compound; system; method; remark; barrier for the wall to step through the defect (easier direction) [eV]; barrier for the wall to step through the defect (harder direction) [eV]; highest overall climb for the wall to pass the defect (easier direction) [eV]; highest overall climb for the wall to pass the defect (harder direction) [eV]
a vacancy of O at the 180° domain wall on (010) in polar orthorhombic (Pca21) Hf0.5Zr0.5O2; with the tetragonal pattern reversed and the polar layers in register, which is locally Pbca, cations ordered in planes that alternate along c, charge +2, defect at (0.25, 0.25, 0.25) of the non-polar parent's cell, 4-fold O site, one defect per 53 Å² of wall, wall moving with oxygen crossing the cation plane; r2SCAN+rVV10; "not checked against measurements; uncorrected for its images' field, which can attract the wall"; 1.226; 1.242; 1.241; 1.311
substitutional Y on the Hf site with a paired O vacancy at the 180° domain boundary on the (010) plane in polar Pca2₁ Hf0.5Zr0.5O2; with the tetragonal pattern reversed and the polar layers in register, which is locally Pbca, cations ordered in planes that alternate along c, charge +1, defect at (0, 0, 0) and (0.25, -0.25, -0.25) of the non-polar parent's cell, 3-fold O site, one defect per 53 Å² of wall, wall moving with oxygen crossing the cation plane; PBEsol on r2SCAN+rVV10 geometries; "not checked against measurements; the defect partly reverses its neighbours; the defect changes its form as the wall passes; a layer can be half reversed, so the wall's places are only nominal; the defect's form is only metastable; a lower path may be missing; a well on the path isn't counted; an upper bound; uncorrected for its images' field, which can attract the wall"; 1.143; 1.193; 1.235; 1.334
O vacancy at the 180° domain wall on (010) in polar orthorhombic (Pca2₁) ZrO2; with the tetragonal pattern reversed and the polar layers in register, which is locally Pbca, charge +2, defect at (0.25, 0.75, 0.25) of the non-polar parent's cell, 3-fold O site, one defect per 54 Å² of wall, wall moving with oxygen crossing the cation plane; LDA on r2SCAN+rVV10 geometries; "not checked against measurements; uncorrected for its images' field, which can attract the wall"; 0.892; 1.002; 1.071; 1.072
proton bound to O at the 180° domain wall on (100) in tetragonal BaTiO3; with a and b clamped to SrTiO3, charge +1, defect at (0.5, 0.5, 0) of the non-polar parent's cell, one defect per 65 Å² of wall, wall moving held flat; r2SCAN+rVV10; "not checked against measurements; uncorrected for its images' field, which can attract the wall"; 0.166; 0.172; 0.326; 0.327